Simulation summary

Compound & System & Method & Remark & Result \\
\hline
C at the coincidence interface of Cu(111) with C-terminated 3C-SiC(-1-1-1) & lowest-energy interstitial site, 1 solute per 0.72 nm², 13:9 surface-cell coincidence, twist 13.9°, SiC strain -1.4% and -1.4% & r2SCAN & not checked against measurements; an idealized interface, with no sites tried inside the SiC & ΔE$_{seg}$ from a bulk Cu interstitial site (negative = attractive) -0.31 eV \\
O solute at the CSL-matched Cu(111)‖Mo(110) interface & area per solute 1.11 nm², surface cell ratio 10:8, relative rotation 5.3°, residual Mo strain 0.3% / -1.7% & RPBE & not checked against measurements; an idealized interface, with no sites tried inside the Mo & E$_{seg}$ at the most stable segregation site, relative to an interstitial site in bulk Cu (negative if bound) -1.66 eV \\
interfacial B in the Cu(111)/SiO$_2$(0001) coincidence interface (crystalline SiO$_2$, α-quartz structure, O-terminated) & 1 solute per 0.66 nm², 4:1 surface unit cell match, twist angle 0°, SiO$_2$ strain 2.8% and 2.8% & r2SCAN & not checked against measurements; an idealized interface, with no sites tried inside the SiO2 & E$_{seg}$ at the most stable segregation site, relative to an interstitial site in bulk Cu (negative if bound) -3.18 eV \\